DFT results

Q: What does PBEsol on r²SCAN geometries give for rhenium in an interstitial position in vanadium aluminium carbide (space group P6₃/mmc) (remark: not checked against measurements)?
A: The heat of solution of Re from bulk rhenium is 4.23 eV.

Q: What does optB88-vdW on rev-vdW-DF2 geometries give for an ordered monolayer of the thiol C6HF5S (R-SH → RS* + ½ H2, R = pentafluorophenyl) on pristine (111) facet of Ir (packing density 3.93 molecules/nm², 2 per supercell) (remark: not checked against measurements; a thicker slab probably binds a little more strongly)?
A: The SAM formation energy per molecule vs the unfunctionalized surface and gas-phase precursor (negative if exothermic) is -1.84 eV.